First-principles data

[DFT-PBEsol] lithium zirconium molybdenum oxide (Li₂ZrMoO₄) [P6̄m2]: lattice constant a = 2.932 Å, lattice constant c = 10.50 Å, density = 5.627 g/cm³, mean distance to the nearest neighbour = 2.061 Å, shortest distance from Zr to its first shell of neighbours = 2.198 Å, longest distance from Zr to its first shell of neighbours = 2.198 Å
[hybrid DFT (HSE06)] BST50 (BaSrTi₂O₆) [Cm], -1% isotropic strain within the (001) plane: calculated band gap = 3.4 eV [experiment: Ba0.5Sr0.5TiO3 (alloy, Pm-3m): optical gap = 3.2 eV (film, spin-coated at 8000 rpm on Si(100), annealed 850 C, reflectance Tauc plot)]
[CHGNet 0.3.0 (machine-learned potential)] PdNi intermetallic [P6̄m2], -1.5% isotropic strain within the (101̄0) plane: volume = 13 Å³ per atom
[DFT-PBEsol] TaNbSe5 [Pm] (remark: doubtful: it includes the strain energy of another functional's geometry): energy of formation = -0.4 eV per atom
[DFT-PBEsol] Ru₃Co intermetallic [Pmm2], using the Ru₃Ir cell parameters (remark: doubtful): mean Fermi velocity = 3.492 10⁵ m/s
[DFT-PBEsol] TiVO4 [Cmmm], +0.8% biaxial strain in the (100) plane: net moment = 0.2 μB per atom
[GW (G0W0@PBE)] Ga₂Al₂As₃Sb [Pm]: calculated smallest direct gap = 1.323 eV
[DFT-PBE] sodium tantalum niobium arsenide (Na₂TaNbAs₄) [C2/m]: density = 6.136 g/cm³, mean distance to the nearest neighbour = 2.720 Å, lattice constant a = 15.75 Å, lattice constant b = 3.619 Å, lattice constant c = 5.912 Å, β of the conventional cell = 95.58 °